Calculated properties

We ran PBEsol on HSE06 geometries on N on Al's site in wurtzite AlN in P63mc (charge -2, spin 1, about Cs symmetry) (remark: such values missed their lab check; not corrected for spin contamination; values under 150 MHz may be the supercell's) and found that its zero-field splitting D (spin-spin part only) is 28108 MHz and its size of the zero-field splitting E (spin-spin part only) is 9 MHz.